Computed values

Co1 La1 Pd1 Sb2 (P4/nmm), (1 1 0) slab, 6.8 Å thick layer | GGA-PBEsol | density of states within about 0.2 eV of the Fermi level 0.842 states/eV per atom
Co1 Sc4 (I4/m), (1 0 1) slab, 5.9 Å thick layer | HSE | density of states within about 0.2 eV of the Fermi level 0.573 states/eV per atom
Pt1 Sn4 (P4/nbm), (1 0 0) slab, 9.7 Å thick layer | GGA-PBEsol | density of states within about 0.2 eV of the Fermi level 0.454 states/eV per atom
ScZr3Cu4 (P4/mmm) | r²SCAN+SOC | density of states within about 0.2 eV of the Fermi level 1.130 states/eV per atom